DFT results

With WC, we obtain for NaLi7HfO6 (P1) (remark: doubtful: it includes the strain energy of another functional's geometry) an E_mix (ref. Li8HfO6 and Na8HfO6, both R-3) of 37.86 meV/atom.